Formula & Symmetry & Method & Average volume per atom [Å³/atom] \\
\hline
trigonal Pb2S5SeZr & No. 156 & r²SCAN+D3(BJ) & 24.5 \\